When monoclinic C$_2$H$_4$O$_2$SSe (space group Pc) (under an applied pressure of 1.5 GPa) is calculated with PET-OMat-S+D3(BJ) (machine-learned potential), the lowest optical phonon frequency at Γ (imaginary shown as negative) is 72.02 cm^-1.
We ran HSE on orthorhombic Mo-Pt-Ga compound MoPtGa (space group Cmmm) (remark: doubtful: it relaxed to a cell whose proportions differ from the given one's by over 8%) and found that its lowest optical phonon frequency at Γ (imaginary shown as negative) is -61.01 cm^-1.
When PtMoO4 (space group P2/c) is calculated with PET-OMat-S (machine-learned potential), the lowest optical phonon frequency at Γ (imaginary shown as negative) is 155.4 cm^-1.
When hexagonal Sc$_3$Sb$_2$Te (space group P6$_3$/mmc) is calculated with MACE-MPA-0 (machine-learned potential), the lowest optical phonon frequency at Γ (imaginary shown as negative) is 48.22 cm^-1.
We ran r²SCAN on γ-Ba$_4$Ta$_2$O$_9$ (space group P6$_3$/m) (+1.2% strain applied along the [1$\bar{1}$00] axis) and found that its lowest optical phonon frequency at Γ (imaginary shown as negative) is 37.99 cm^-1, its average ε$_∞$ is 3.633 and its long-wavelength refractive index n$_∞$ averaged over polarisation directions is 1.906.
When Sn10SSeTe8 (space group C2/m) is calculated with PET-OMat-S (machine-learned potential), the lowest optical phonon frequency at Γ (imaginary shown as negative) is -83.24 cm^-1.
When Ca3TaO6 (space group C2/m) is calculated with MACE-MPA-0 (machine-learned potential), the lowest optical phonon frequency at Γ (imaginary shown as negative) is -91.69 cm^-1.
We ran MACE-MPA-0 (machine-learned potential) on InPtAu6 (space group I4/mmm) and found that its lowest optical phonon frequency at Γ (imaginary shown as negative) is 42.65 cm^-1.
When tetragonal Al$_2$PAs (space group P$\bar{4}$m2) is calculated with GGA-PBEsol, the lowest optical phonon frequency at Γ (imaginary shown as negative) is 83.66 cm^-1.
We ran GGA-PBEsol on cubic lead aluminum niobium oxide Pb$_2$AlNbO$_6$ (space group Fm$\bar{3}$m) (remark: doubtful: two programs disagree under PBEsol) and found that its lowest optical phonon frequency at Γ (imaginary shown as negative) is 17.83 cm^-1.
When monoclinic C$_8$H$_4$N$_2$Se$_2$ (space group P2$_1$/c) (under an applied pressure of 0.5 GPa) is calculated with HSE06+D3, the lowest optical phonon frequency at Γ (imaginary shown as negative) is 32.60 cm^-1.
When monoclinic titanium tungsten nickel silicide TiWNi$_2$Si$_2$ (space group P2$_1$/m) is calculated with PET-OMat-S (machine-learned potential), the lowest optical phonon frequency at Γ (imaginary shown as negative) is 103.0 cm^-1.